At the DFT (r2SCAN) level, VPSe (space group Immm, orthorhombic) ((001)-plane biaxial strain: +0.75%) shows a length of lattice vector a of 3.398 Å, a cell parameter along the b axis of 4.756 Å, a c-axis lattice parameter of 11.64 Å, a ρ of 5.683 g cm⁻³, an average distance from each atom to its closest neighbor of 2.476 Å and a shortest bond length from V to its first coordination sphere of 2.513 Å.
At the PET-MAD-S 1.6 (machine-learned potential) level, In2AlP2As (space group Cm) shows an enthalpy of formation of -0.47 eV/atom.
At the DFT (PBEsol) level, Np2Rh2In (space group P4/mbm, tetragonal) shows an enthalpy of formation of -0.10 eV/atom.
At the r2SCAN+SOC level, Rb2I3BrF2 (space group Amm2, orthorhombic) (Amm2 ordered phase, 0% dissimilar pairs) (remark: doubtful: it includes the strain energy of another functional's geometry) shows a relative energy E_rel (reference: I4mm ordering) of 26.18 meV/atom.